Benchmark for Ta6Ni16Si7 G phase

### Lattice constant a
| source | value | notes |
|---|---|---|
| PBEsol | 11.12 Å | calculated |
| PBE | 11.23 Å | calculated |
| measured | 11.22 Å | G phase, Mg6Mn23 type |